Cs2HSeI (P21/m) by r²SCAN → average Cs-site bond length (first coordination sphere) 3.659 Å